Computed values

formula, case, method, remark, height of the central anion layer above the metals' mean position at s = 2.19 Å [Å], height of the central anion layer above the metals' mean position at s = 2.45 Å [Å]
"1L In2SSe2 (α-In2Se3 prototype, bottom→top Se-In-S-In-Se)", "uniform ferroelectric switching at fixed lattice constants, starting fourfold metal down, sixfold metal up, s = path length over every atom", r2SCAN+rVV10, not checked against measurements, 0.07, 0.00